Formula	Space group	Functional	Remark	Result
YAm2TaO6	P21/c	HSE06 hybrid DFT	-	computed direct gap Eg^dir 1.71 eV
Y8SiAs4S3	R-3m, no. 166	r2SCAN meta-GGA	-	DOS at EF 0.22 per eV per atom
Na3Sc2RuO6	C2/m, no. 12	r2SCAN meta-GGA	-	nearest-neighbour Ru–O distance 2.12 Å; nearest-neighbour Sc–O distance 2.12 Å; nearest-neighbour Na–O distance 2.37 Å
BaBiBSe4	C2/m, no. 12	r2SCAN+rVV10	-	conduction-band effective mass 0.59 m0
Sr8PdGe2	C2/m	r2SCAN meta-GGA	-	Sr 4d contribution to N(EF) in states per eV per Sr atom 0.42; Pd 4d contribution to N(EF) in states per eV per Pd atom 0.12; Ge 4s contribution to N(EF) in states per eV per Ge atom 0.008; Ge 4p contribution to N(EF) in states per eV per Ge atom 0.14
Sc4TiTa3N8	R-3m, no. 166	r2SCAN meta-GGA	-	mean atomic volume 10.7 A^3/atom
Cu10Zn4FeGe5S20	C2, no. 5	r2SCAN meta-GGA	-	net spin moment 0.00 μ_B/atom
Tm2Rh3Ge5	C2/c, no. 15	r2SCAN meta-GGA	-	4p-projected electron count per Ge site in the occupied bands 2.8; occupied Ge 4p band centre relative to EF -3.84 eV
Ba2Mg6Ga3	P-62m, no. 189	r2SCAN meta-GGA	-	imaginary part of the interband dielectric function at 3 eV 11; imaginary part of the interband dielectric function at 5 eV 2.8
RbAuPuSe3	Cmcm, no. 63	r2SCAN+rVV10	-	net spin moment 0.00 μ_B/atom
CrON	C2/m, no. 12	r2SCAN shifted to the HSE06 gap	-	refractive index for 589 nm light polarised at an angle of 19° to the b-axis 3.69; n(589 nm) at 19° from c 4.18; index of refraction at 589 nm along a principal axis tilted 11° from a 4.61
ZnC8O4F4·4H2O	P-1	r2SCAN+rVV10	-	energy separation between the two highest valence bands 0.29 eV
RbTb2CuS4	Cmcm, no. 63	r2SCAN meta-GGA	-	electron effective mass along the a axis 0.31 m0; electron effective mass along [010] 0.98 m0; electron effective mass along c 2.2 m0
SrCaPd4Ge2	P-6m2, no. 187	r2SCAN meta-GGA	-	width of the hyperbolic region 0.28 eV; mean imaginary dielectric constant ε₂ due to interband transitions at wavelengths of 800 to 2500 nm 11
Li4SnP6O18	P1	r2SCAN meta-GGA	-	average Bader volume of Li 3.5 Å³; average Bader volume of Sn 20.5 Å³; average Bader volume of P 2.9 Å³; average Bader volume of O 15.9 Å³
ErICl2	C2/m	r2SCAN+rVV10 shifted to the HSE06 gap	4f levels left out	optical absorption edge at 1 μm⁻¹ (direct transitions only) 4.80 eV; computed onset energy in excess of the band gap Eg 0.29 eV; optical absorption edge at 10 μm⁻¹ (direct transitions only) 4.88 eV; direct-transition absorption coefficient α(589 nm) 0.00 per μm; ideal solar cell efficiency for a 0.5 μm thick absorber with direct absorption only 0.0 %
MgVCl4	P2/m, no. 10	r2SCAN+U+rVV10	-	effective mass of electrons in the layer plane 4.8 m0; electron effective mass mn* (density of states) 15 m0; effective density of states in the conduction band at 300 K 1.4e+21 cm⁻³; splitting between the lowest CB and the next like-spin CB 0.00 eV; effective mass (holes) 16 m0; hole eff. mass (in-plane) 12 m0
BeCdGe2As4	I-4, no. 82	HSE06 hybrid DFT	-	computed direct gap Eg^dir 1.11 eV; computed band gap with SOC 0.90 eV; computed Eg^dir (with SOC) 0.99 eV
Ag2CuHF6	Pmn21, no. 31	r2SCAN+U	-	average Bader volume of Ag 17.3 Å³; average Bader volume of Cu 10.9 Å³; average Bader volume of H 0.9 Å³; average Bader volume of F 14.0 Å³
NpBr3Cl	Pmma, no. 51	r2SCAN+rVV10	-	Cl-site Vzz 4.62 ×10²¹ V/m²; (Vxx − Vyy)/Vzz at the Cl site 0.05; magnitude of the Cl quadrupole coupling constant 9.12 MHz; maximum chlorine nuclear quadrupole resonance (NQR) frequency 4.56 MHz
CeRu2Ge2	I4/mmm, no. 139	r2SCAN meta-GGA	-	DOS at EF 0.58 per eV per atom
MgTe	Cmcm	r2SCAN + spin-orbit coupling	-	spin-orbit-induced spin splitting in the valence band 0.00 meV; spin-splitting parameter α of the valence band 0.00 eV Å; SOC-induced conduction-band spin splitting 0.00 meV; linear spin-splitting coefficient of the conduction band 0.00 eV Å
BaRhIn4	Cmcm, no. 63	r2SCAN meta-GGA	-	Re εr at 633 nm wavelength -11; imaginary part of the dielectric function at 633 nm 16
NaAu(CN3S2)2·3H2O	P-1, no. 2	r2SCAN+rVV10	-	5d-projected electron count per Au site in the occupied bands 9.6; occupied Au 5d band centre relative to the VBM -2.81 eV; 2p-projected electron count per C site in the occupied bands 2.4; occupied C 2p band centre relative to the VBM -6.07 eV; 2p-projected electron count per O site in the occupied bands 5.0; occupied O 2p band centre relative to the VBM -4.83 eV
YScAs	P4/nmm, no. 129	r2SCAN meta-GGA	metallic, and in good metals electrons carry most of the heat	electronic heat conductivity λe at 300 K by the Wiedemann–Franz–Lorenz law 16 W/m-K; K/G 1.42; longitudinal elastic wave velocity (vl) 5.57 km s⁻¹; vt 3.35 km s⁻¹; average sound velocity 3.71 km s⁻¹; ΘD 392 K; minimum phonon thermal conductivity 0.86 W/m-K
Sc8C3As2	C2/m, no. 12	r2SCAN meta-GGA	-	formation energy from the elements -0.81 eV atom⁻¹
Cs2CdZnSb2	Ibam, no. 72	r2SCAN+rVV10	-	DOS at EF 0.12 per eV per atom
BaPdAu	P-6m2, no. 187	r2SCAN meta-GGA	-	Ba 5d contribution to N(EF) in states per eV per Ba atom 0.32; Pd 4d contribution to N(EF) in states per eV per Pd atom 0.23; Au 5d contribution to N(EF) in states per eV per Au atom 0.095
NiCu	Cm, no. 8	r2SCAN meta-GGA	-	formation energy from the elements 0.07 eV atom⁻¹
YAu2Ga	P63/mmc	r2SCAN meta-GGA	-	imaginary part of the interband dielectric function at 0.5 eV 63; imaginary part of the interband dielectric function at 0.75 eV 55; imaginary part of the interband dielectric function at 1 eV 40; imaginary part of the interband dielectric function at 1.25 eV 22; imaginary part of the interband dielectric function at 1.5 eV 11; imaginary part of the interband dielectric function at 2 eV 9.7
Sr2CeCu2S5	C2/m, no. 12	r2SCAN shifted to the HSE06 gap	-	refractive index along the a axis at 589 nm 2.67; real part of the refractive index for E ∥ b at 589 nm 3.17; n(589 nm, E ⊥ ab) 3.34
Sc3ZnAl2	P4/mmm	r2SCAN meta-GGA	-	imaginary part of the interband dielectric function at 0.5 eV 18; imaginary part of the interband dielectric function at 0.75 eV 12; imaginary part of the interband dielectric function at 1 eV 17; imaginary part of the interband dielectric function at 1.25 eV 22; imaginary part of the interband dielectric function at 1.5 eV 34; imaginary part of the interband dielectric function at 2 eV 27